{"compound": "AlBNSb", "space_group": "P-6m2", "method": "PET-MAD-S 1.6+D3(BJ) (machine-learned potential)", "formation energy from the elements [eV/atom]": 0.26}
{"compound": "ilmenite-type lithium tantalate", "space_group": "R-3", "measured": "LiTaO3 (R3c): smallest direct gap = 4.9 eV (298 K)", "method": "PBE0@PBE", "calculated E_g^dir [eV]": 6.979}
{"compound": "MgO (magnesia)", "space_group": "P4_2/mnm", "system": "at the lattice parameters of ZnO", "method": "PET-MAD-S 1.6 (machine-learned potential)", "second-order elastic constant C44 [GPa]": 44.68}
{"compound": "WS2 (tungsten disulphide)", "space_group": "P2_1/c", "system": "uniaxially strained by -3% along [001]", "method": "LDA", "average DOS within approximately ±0.4 eV of the Fermi level [states/eV per atom]": 0.242}